First-principles data

DFT-PBE predicts that the sodium lithium niobium sulfide NaLiNb$_{2}$S$_{6}$ (space group R32) has a computed E$_{gap}$ of 0.00 eV.
GW (G₀W₀@PBE) predicts that Li$_{3}$As (lithium arsenide) (space group P6$_{3}$/mmc) has a computed E$_{gap}$ of 1.28 eV.
DFT (r2SCAN) gives Ga3AlN4 (space group Pm) (+2% biaxial strain in the (001) plane) a computed E$_{gap}$ of 2.55 eV. As measured, Al0.25Ga0.75N (alloy, amorphous) has an optical gap of 4.1 eV (film, from transmission cutoff near 300 nm, UV-visible transmission).
PBE0@PBE gives ZnSiN$_{2}$ (zinc silicon nitride) (space group P3m1) (under biaxial strain of +3.6% in the (0001) plane) a computed E$_{gap}$ of 2.54 eV.